trigonal SbI3, free-standing 2D crystal, layer count 3 / PBE+D3(BJ) / average nearest-neighbor distance: 3.023 Å / out-of-plane distance between the outermost atoms: 17.27 Å / mean layer spacing: 6.851 Å
(0001) hexagonal Nb-Co compound NbCo3 surface (P63/mmc, No. 194), film thickness 4.1 Å / DFT (PBE) / average nearest-neighbor distance: 2.439 Å / slab thickness between the outermost nuclei: 1.978 Å / smallest interatomic separation: 2.439 Å
Li2BaGa2 (I4/mmm), (100) surface, 7.4 Å film / DFT (PBEsol) / average nearest-neighbor distance: 2.717 Å / slab thickness between the outermost nuclei: 6.060 Å / smallest interatomic separation: 2.422 Å
monoclinic ZrO2 (zirconium oxide) (C2/m, No. 12), (100) surface, film thickness 12.6 Å / r2SCAN meta-GGA / average nearest-neighbor distance: 2.003 Å / slab thickness between the outermost nuclei: 10.90 Å / smallest interatomic separation: 1.904 Å
WRuO4 (Cmmm), (100) surface, 10.2 Å film / DFT (PBE) / average nearest-neighbor distance: 1.934 Å / slab thickness between the outermost nuclei: 9.824 Å / smallest interatomic separation: 1.809 Å
rhombohedral CdHgS2 (cadmium mercury sulfide) (R3m, No. 160), (11-20) surface, film thickness 6.2 Å / DFT (PBEsol) / average nearest-neighbor distance: 2.472 Å / slab thickness between the outermost nuclei: 4.473 Å / smallest interatomic separation: 2.440 Å
orthorhombic Sc2TaNbO8 (scandium tantalum niobium oxide) (Immm, No. 71), (001) surface, film thickness 10.3 Å / DFT (PBEsol) / average nearest-neighbor distance: 1.969 Å / slab thickness between the outermost nuclei: 9.377 Å / smallest interatomic separation: 1.851 Å
rock-salt RbF (Fm-3m), (001) surface, 11.5 Å film / DFT (PBE) / average nearest-neighbor distance: 2.829 Å / slab thickness between the outermost nuclei: 8.613 Å / smallest interatomic separation: 2.818 Å